When cubic ordered Mg<sub>0.75</sub>Cd<sub>0.25</sub> (space group Pm-3m) (under uniaxial strain of +2.4% in the [001] direction) is calculated with CHGNet 0.3.0 (machine-learned potential) (remark: without LO-TO splitting), the highest-frequency Γ mode without LO–TO splitting is 191 cm^-1.